Simulation summary

## Al7P4SbAs2 [P1]
PBEsol results
remark: doubtful
electron effective mass: 0.31 m₀

## NaLi2N9 [C2/m]
r²SCAN results
volume: 11.8 Å³ per atom

## LaZnAs [Cmcm]
r²SCAN results
a-axis length: 4.222 Å
b: 7.302 Å
length of lattice vector c: 8.774 Å
theoretical density: 6.857 g cm⁻³
mean NN distance: 2.715 Å
mean nearest-neighbour (NN) distance of arsenic for a coordination number of 3: 2.436 Å

## Ti4PtCu [P4/mmm]
r²SCAN results
DOS within ~0.2 eV of E_F: 0.660 states/eV per atom

## Fr4Au4Se3S [Imm2]
HSE06 results
calculated band gap: 2.48 eV

## Ag2CdTiS2Se2 [Fmm2]
PBEsol results
electron effective mass: 0.92 m₀

## GaBP2 [P-4m2], uniaxial [100] strain of +0.8%
PBEsol on HSE06 bands + SOC results
isotropically averaged electron mobility μ_e at room temperature: 1268 cm² V⁻¹ s⁻¹
average electron mobility perpendicular to the stress at room temperature: 1434 cm² V⁻¹ s⁻¹

## RbLi2As [Fm-3m]
LDA results
remark: without LO-TO splitting
top zone-centre optical mode: 260 cm^-1

## infinite-layer LaNiO2, (001) in-plane biaxial strain of -2.4%
HSE06 results
remark: doubtful; without LO-TO splitting
top zone-centre optical mode: 631 cm^-1

## TaPt3 [P4/mmm]
optB88-vdW results
E_f: -0.47 eV/atom

## Al4Se3SCl4 [P1]
rVV10 results
bulk elastic modulus: 19 GPa

## Li3RhO4 [Cmmm]
r²SCAN results
remark: not the ground state
lowest optical phonon frequency at Γ (imaginary shown as negative): 128.3 cm^-1

## MgCdZnSe3 [P3m1]
HSE06 results
calculated smallest direct gap: 2.040 eV

## MoAlOCl4 [C2], on the lattice of MoTlOCl4
r2SCAN+rVV10 results
mean NN distance: 2.116 Å
average Al-site bond length (8 nearest neighbors): 2.880 Å

## Cu3O [P-31m], at 12 GPa
r²SCAN results
a-axis length: 4.607 Å
length of lattice vector c: 4.374 Å
theoretical density: 8.536 g cm⁻³
mean NN distance: 2.017 Å
shortest bond length from O to its first coordination sphere: 2.017 Å
longest O–X distance (X = first-shell neighbor): 2.017 Å

## Ta5W2 [R-3m]
EAM (force field) results
C44: 78.58 GPa
VRH Poisson's ratio: 0.325
speed of sound (longitudinal, polycrystalline): 4.387 km/s
transverse acoustic velocity v_T in polycrystalline form: 2.236 km/s
θ_D^el: 288.4 K

## NaCl-type strontia, (001) in-plane biaxial strain of +0.8%
r²SCAN results
calculated smallest direct gap: 3.876 eV
expt.: unstrained SrO (NaCl type, Fm-3m): smallest direct gap 5.79 eV (single crystal, 2 K, direct gap at X point)

## TaPt2 [Immm]
r²SCAN results
theoretical density: 20.01 g cm⁻³
mean NN distance: 2.791 Å
a-axis length: 2.837 Å
b: 3.915 Å
length of lattice vector c: 8.536 Å
average Pt-site bond length (12 nearest neighbors): 2.819 Å

## V2Nb2MoWP6 [R3]
r²SCAN results
DOS within ~0.4 eV of E_F: 0.450 states/eV per atom
frequency of the highest optical mode at Γ in the computed cell: 440.3 cm^-1
energy relative to the composition-weighted average of VNbMoP3 and VNbWP3 in their R3 forms: -0.388 meV per atom

## SrPbSn2O6 [R3], +1.6% uniaxial strain along [0001], other dimensions held
HSE06 results
calculated band gap: 3.69 eV

## Pt3Zn2Sb [P-3m1]
LDA results
DOS within ~0.2 eV of E_F: 0.306 states/eV per atom

## Au2NiIn [I-4m2]
SevenNet-0 (machine-learned potential) results
volume: 17.1 Å³ per atom

## LaCu2Zn3 [P6/mmm]
HSE06 results
DOS within ~0.2 eV of E_F: 0.412 states/eV per atom

## Sc2Si4O11 [P-1], fixed Al2Si4O11 cell
GW (G0W0 from r2SCAN) results
calculated smallest direct gap: 7.361 eV